According to HSE06 on r2SCAN geometries, an H atom (neighbours Zn at 1.67 Å (which has 4 O), Ga at 1.79 Å (4 O); nearest O at 2.38 and 2.45 Å) at an O vacancy holding two H (charge 0; as two H on metals; the missing O was bonded to 2 In and 2 Zn; nearest metals Zn at 1.8 Å, Zn at 2.0 Å, In at 2.2 Å, Ga at 3.4 Å and Ga at 3.5 Å) in a-InGaZnO4 cooled at a rate of 270 × 10¹² K/s (remark: such values missed their lab check, which had only other elements; a learned potential made the glass; includes a lasting rearrangement of the glass) has a quadrupole coupling C_Q of ²H of 0.074 MHz and a field-gradient asymmetry η of 0.11.